{"compound": "Y2ZrIr3 (10-10)", "space_group": "P63/mmc, hexagonal", "system": "14.6 Å thick", "method": "HSE06", "work function φ [eV]": 3.41}
{"compound": "Ru3NiAl6", "space_group": "Amm2", "system": "(010) surface, 6.5 Å film", "method": "r²SCAN", "work function φ [eV]": 4.68}
{"compound": "HfFeIrGa", "space_group": "F-43m", "system": "(110) surface, 4.3 Å film", "method": "r2SCAN+SOC", "work function φ [eV]": 4.20}
{"compound": "Sc2CuGa2 (100)", "space_group": "P4/mbm, tetragonal", "system": "6.4 Å thick", "method": "GGA-PBEsol", "work function φ [eV]": 3.44}
{"compound": "Zr2MoB6 (10-10)", "space_group": "P6/mmm, hexagonal", "system": "18.6 Å thick", "method": "GGA-PBEsol", "work function φ [eV]": 4.23}
{"compound": "Zr3Rh2NiGa3", "space_group": "P-62m", "system": "(10-10) surface, 18.5 Å film", "method": "GGA-PBEsol", "work function φ [eV]": 3.93}
{"compound": "ordered TiIn0.5Ga0.5 (110)", "space_group": "P4/mmm, tetragonal", "system": "8.1 Å thick", "method": "LDA", "work function φ [eV]": 4.30}
{"compound": "NiTi (001)", "space_group": "Pnma, orthorhombic", "system": "10.1 Å thick", "method": "HSE06", "work function φ [eV]": 3.62}
{"compound": "Pt4NiAg (110)", "space_group": "P4/mmm, tetragonal", "system": "5.8 Å thick", "method": "LDA", "work function φ [eV]": 5.48}
{"compound": "IrRh2NiAl4 (10-10)", "space_group": "R-3m, rhombohedral", "system": "6.0 Å thick", "method": "r²SCAN", "work function φ [eV]": 4.46}
{"compound": "BaRuIrAs2 (100)", "space_group": "I-4m2, tetragonal", "system": "6.1 Å thick", "method": "HISS", "work function φ [eV]": 4.07}
{"compound": "Au5Cu3", "space_group": "P4/mmm", "system": "(110) surface, 4.0 Å film", "method": "GGA-PBEsol", "work function φ [eV]": 5.23}